compound, case, functional, remark, "work function change upon coating (vacuum level shift, no band bending) [eV]"
clean GaN(10-10), "ordered monolayer of the sulfonic acid C18H38O3S (R-SO3H → RSO3* + H*, R = octadecyl, H* on a surface anion), 2.43 molecules per nm², 2 per cell", optB88-vdW on rev-vdW-DF2 geometries, this kind of calculation missed its lab check; such changes were mostly too negative, -0.44
uncoated rutile-phase SnO2(110), "ordered monolayer of the phosphonic acid C7H9O3P (R-PO(OH)2 → RPO3H* + H*, R = benzyl, H* on a surface anion), 3.11 molecules per nm², 2 per cell", rev-vdW-DF2, "this kind of calculation missed its lab check; sensitive to the slab's thickness; such changes were mostly too negative; a proton has passed between the heads, so the equation gives their average form", -1.54